{"formula": "interstitial H near the interface of HfO2/SiO2 on Si(110)", "case": "0.1 Å into the amorphous SiO2 from interface 3, the second interface of SiO2 with HfO2, bonded to 1 O at charge +1, bonded to 2 Hf at charge -1", "xc": "HISS", "remark": "one site in one model; the same calculation in HSE06 missed its lab check", "effective correlation energy U (charge 0) [eV]": -2.59}
{"formula": "the gas-phase ion-pair formation e⁻ + IrClBr3 → IrClBr2⁺ + Br⁻ + e⁻", "xc": "PBE0-D3(BJ)//ωB97X-D3(BJ)", "remark": "not checked against measurements; a ground state's spin is unsure", "thermochemical threshold energy at 0 K [eV]": 7.76}
{"formula": "Si(001)-(2×1):H at −3.0% in-plane strain", "case": "neutral Sb atom on Si's site, 2.22 nm² surface cell", "xc": "r2SCAN+rVV10", "remark": "its k-points omit Γ, so the gap may be too wide", "highest occupied level of the slab (with Sb in the top atomic layer, without that site's H, relative to vacuum) [eV]": -4.91, "lowest unoccupied level of the slab (with Sb in the top atomic layer, without that site's H, relative to vacuum) [eV]": -3.77}
{"formula": "Ag", "sg": "Fm-3m", "case": "interstitial H, in the lowest form on its migration path", "xc": "r2SCAN", "remark": "a rival form or path lies close; the same calculation in PBEsol missed its lab check", "relaxation volume [Å³]": 3.3}
{"formula": "the aqueous cleavage of the Si-Si bond of Si(OH)-Si under the dimer of a nine-atom cage cut from Si(100) and capped with H (a cluster model of silicon) by F⁻", "case": "3 further explicit waters, etchant at 1 mol/L, associative path", "xc": "ωB97M-V/SMD//B3LYP-D4", "remark": "this method missed its lab check; the change with temperature is unreliable", "Gibbs energy barrier at 80 °C (largest rise from the reactants or any minimum reached first) [kJ/mol]": 59.7, "log10 of the Eyring rate per bond in s⁻¹ (80 °C, 1 mol/L of etchant)": 4.0}
{"formula": "RuO(OH)* → RuO* + OH* on Al-terminated RuAl(100)", "xc": "harmonic transition-state theory on optB88-vdW//rev-vdW-DF2", "remark": "the same calculation in rev-vdW-DF2 missed its lab check on barriers", "log10 of the forward rate constant in s⁻¹ (200 °C)": 7.1, "log10 of the forward rate constant in s⁻¹ (300 °C)": 8.0, "log10 of the forward rate constant in s⁻¹ (400 °C)": 8.7, "log10 of the backward rate constant in s⁻¹ (300 °C, per site at unit coverages)": 8.2}
{"formula": "ethylbenzene adlayer on Ru(0001)", "case": "1.59 nm² cell, PhEt: ethylbenzene", "xc": "r2SCAN+rVV10//rev-vdW-DF2", "remark": "not checked against measurements", "mean adsorption energy per adsorbate (negative if bound) (0.6 per nm²) [eV]": -3.06, "mean adsorption energy per adsorbate (negative if bound) (1.3 per nm²) [eV]": -2.90, "mean adsorption energy per adsorbate (negative if bound) (1.9 per nm²) [eV]": -2.75, "mean adsorption energy per adsorbate (negative if bound) (2.5 per nm²) [eV]": -2.45}
{"formula": "gas-phase dissociative ionization e⁻ + GaHEt2 → GaHEt + C2H5⁺ + 2 e⁻", "xc": "ωB97M-V//ωB97X-D3(BJ)", "remark": "not checked against measurements", "thermochemical threshold energy at 0 K [eV]": 10.97}
{"formula": "BAs", "sg": "F-43m, no. 216", "case": "glide on (111) with slip vector 1/6[11-2], glide-set plane neighbouring an intrinsic fault, as for twin growth", "xc": "HSE06 on r2SCAN geometries", "remark": "not checked against measurements", "unstable stacking fault energy (relaxed only along the normal, relative to the perfect crystal) [mJ/m²]": 2643, "fault energy after the whole slip (relaxed only along the normal, relative to the perfect crystal) [mJ/m²]": 31.0}
{"formula": "Cu", "sg": "Fm-3m, no. 225", "case": "He_i, energetically most favorable site, chemical potential taken from gaseous He", "xc": "r2SCAN+rVV10 on rescaled r2SCAN geometries", "remark": "not checked against measurements", "solution energy (without zero-point energy) [eV]": 4.26, "solution energy (with zero-point energy from r2SCAN) [eV]": 4.35}
{"formula": "gaseous As(OEt)", "case": "name: ethoxoarsenic", "xc": "ωB97M-V//ωB97X-D3(BJ)", "As 4p share of the orbital emptied by vertical ionization [%]": 79, "O 2p share of the orbital emptied by vertical ionization [%]": 18, "root-mean-square radius of the orbital emptied by vertical ionization [Å]": 1.6}
{"formula": "amorphous Si3N4 with 4.3×10¹⁴ cm⁻² NH2 and 4.3×10¹⁴ cm⁻² NH", "case": "benzenethiol adsorbed, 1.16 nm² surface unit cell", "xc": "transition-state theory on HSE06-D3(BJ)//r2SCAN+rVV10", "remark": "not checked against measurements; one patch of a glass that a learned potential made; the slab has a lower form", "Arrhenius activation energy of molecular desorption (250 °C) [eV]": 0.86, "log10 of the rate constant of molecular desorption in s⁻¹ (150 °C)": 7.0, "log10 of the rate constant of molecular desorption in s⁻¹ (250 °C)": 8.9, "log10 of the rate constant of molecular desorption in s⁻¹ (350 °C)": 10.2, "log10 of the rate constant of molecular desorption in s⁻¹ (450 °C)": 11.2}